Within HSE06@PBE, potassium telluride (K2Te) (No. 225) (at 3 GPa) is found to have a computed minimum direct band gap of 3.489 eV.